Hg3ZnS2Se2 (Cmm2)
functional: r²SCAN
cell parameter a: 8.331 Å
unit cell dimension b: 8.414 Å
cell parameter along the c axis: 5.914 Å

LaNiO$_3$ (Imma)
functional: r²SCAN
cell parameter a: 5.386 Å
unit cell dimension b: 7.633 Å
cell parameter along the c axis: 5.479 Å

LaIrCoSi$_2$ (I$\bar{4}$m2)
functional: r²SCAN
cell parameter a: 4.034 Å
cell parameter along the c axis: 10.40 Å

Zr$_2$TiCN$_2$ (P3m1), $\mathrm{Sn_{Zr}}$ (next to 3 C and 3 N), substitution level 1/8
functional: r²SCAN
cell parameter a: 3.201 Å
cell parameter along the c axis: 7.845 Å
avg. dopant–NN distance (6 neighbors): 2.312 Å
volumetric strain based on volume per atom: 0.405 %

chalcopyrite AgInTe$_2$, $\mathrm{Hf_{In}}$, substitution level 1/8
functional: r²SCAN
cell parameter a: 6.514 Å
cell parameter along the c axis: 12.89 Å
avg. dopant–NN distance (4 neighbors): 2.767 Å
volumetric strain based on volume per atom: 0.263 %

TiS$_2$ (I4$_1$/amd), $\mathrm{Al_{Ti}}$, substitution level 1/8
functional: r²SCAN
cell parameter a: 6.927 Å
cell parameter along the c axis: 9.825 Å
avg. dopant–NN distance (6 neighbors): 2.419 Å
volumetric strain based on volume per atom: -0.147 %

Y$_7$CoI$_{12}$ (R$\bar{3}$), $\mathrm{Lu_{Y}}$ (6-fold site), doped with 7.14% lutetium
functional: HSE
cell parameter a: 15.54 Å
cell parameter along the c axis: 10.86 Å
avg. dopant–NN distance (6 neighbors): 2.983 Å
volumetric strain based on volume per atom: -0.221 %

Ag$_2$CdSnTe$_4$ (Fmm2)
functional: r²SCAN
cell parameter a: 9.132 Å
unit cell dimension b: 9.133 Å
cell parameter along the c axis: 13.02 Å
volumetric mass density: 5.857 g/cm3
mean NN distance: 2.790 Å
mean Sn–neighbor distance (4 nearest neighbors): 2.796 Å